Computed values

Compound & System & Method & Remark & Initial-state O 1s binding-energy shift (relative to its element's mean in the defect-free film) [eV] & Initial-state O 1s binding-energy shift (relative to the same atom without the defect) [eV] \\
\hline
InGaZnO4 (amorphous, quench rate = 3 K/ps) & O atom (bonded to 2 In, 1 Ga and 1 Zn; 3.87 Å from the defect) at an O vacancy holding one H (charge -1; as H on metal; the missing O was bonded to 1 In, 1 Ga and 2 Zn; nearest metals Zn at 1.6 Å, Zn at 1.9 Å, Ga at 2.2 Å, In at 2.6 Å and Ga at 3.0 Å) & r2SCAN meta-GGA & not checked against measurements; a learned potential made the glass; metals trap two of the electrons, and in HSE06 such forms are almost never as stable as charge +1; without the cell's charged background, about 0.2 eV higher per unit of positive charge; with the core hole its sign may differ & 0.31 & -0.04 \\
amorphous In2O3 & O atom (bonded to 4 In; 3.58 Å from the defect) at an O vacancy holding one H (charge +1; as H on metal; the missing O was bonded to 3 In; nearest metals In at 2.3 Å, In at 2.7 Å, In at 2.8 Å, In at 2.8 Å and In at 3.6 Å) & r2SCAN meta-GGA & not checked against measurements; a learned potential made the glass; without the cell's charged background, about 0.2 eV higher per unit of positive charge; with the core hole its sign may differ & -0.20 & -0.03 \\
a-In–Ga–Zn–O with cation ratio In:Ga:Zn = 4:2:3 & O atom (bonded to 3 In and 1 Zn; 3.03 Å from the defect) at an O vacancy holding one H (charge -1; as H on metal; the missing O was bonded to 2 In and 2 Ga; nearest metals In at 1.5 Å, Zn at 1.7 Å, In at 2.3 Å, Ga at 2.8 Å and Ga at 3.7 Å) & r2SCAN meta-GGA & not checked against measurements; a learned potential made the glass; metals trap two of the electrons, and in HSE06 such forms are almost never as stable as charge +1; without the cell's charged background, about 0.2 eV higher per unit of positive charge; with the core hole its sign may differ & -0.20 & 0.14 \\